formula, space group, case, functional, result
Nb₂Au₄Cd₃, "P3̄m1, no. 164", keeping the Zr₂Au₄Cd₃ lattice, LAK, electronic density of states near the Fermi level (within about 0.2 eV) 0.546 states/eV per atom
Ba₃ZrTi₂O₉, "Amm2, no. 38", "+1% (001) biaxial strain, out-of-plane dimension fixed", AK13, calculated direct band gap 2.679 eV